Computed values

According to PET-OMAD-S (machine-learned potential), Ta₂NbC₃ in I4/mmm, No. 139 has a bulk modulus B of 298 GPa.

At the GGA-PBE level, Y2Al3BN6 in P3m1 (on the lattice of Sc2Al3BN6) shows a CBM effective mass of 0.30 m₀.

At the r2SCAN+rVV10 level, W₂MoGeSi₅ in Cm, No. 8 (+1% equibiaxial strain in (100)) shows a D(E) averaged from about 0.2 eV below to about 0.2 eV above EF of 0.078 states/eV per atom.

According to revTPSS, NaLi₇O₄ in Cm, No. 8 (+1% equibiaxial strain in (010)) has a calculated E_gap of 4.18 eV.

At the HSE06@PBE level, Pb₂ZrHfO₆ in R3m, No. 160 shows a calculated E_gap of 4.10 eV.

At the PET-MAD-S 1.6 (machine-learned potential) level, In2S2Te in I4/mmm shows a single-crystal elastic constant C11 of 27.43 GPa, a single-crystal elastic constant C12 of 97.58 GPa, a single-crystal elastic constant C13 of 54.59 GPa, a single-crystal elastic constant C33 of 72.12 GPa and a single-crystal elastic constant C44 of -11.92 GPa.

At the revPBE level, Ta₂W₃CN₄ in Amm2, No. 38 (ε = +1% along [001], all other strain components zero) shows a D(E) averaged from about 0.2 eV below to about 0.2 eV above EF of 0.331 states/eV per atom.

At the HSEsol level, BaCaTi2O6 in Pmm2 shows a calculated E_gap of 3.54 eV.

According to GGA-PBE, SrSc₂PbO₆ in R32, No. 155 (remark: doubtful) has a mh* (harmonic average over directions) of 1.674 m₀.

At the WC level, Ta9Co2S6 in P-62m (+1.5% biaxial strain in the (0001) plane) shows a D(E) averaged from about 0.4 eV below to about 0.4 eV above EF of 0.494 states/eV per atom.

At the GGA-PBE level, Ba2ZrTiO6 in P4/mmm (-1.2% uniaxial strain along [110]) shows a unit cell dimension a of 4.129 Å, a lattice parameter c of 8.247 Å, a volumetric mass density of 6.021 g/cm^3, a mean distance to the closest neighbouring atom of 2.193 Å, a shortest center-to-vertex distance in the O coordination polyhedron of 1.965 Å and a largest O–ligand distance in the first coordination shell of 2.159 Å.

According to PBE+D3(BJ), GeSSe in P3m1, No. 156 (+1% [11̄00] uniaxial strain) has a mean strain normal to the load axis of -0.289 %.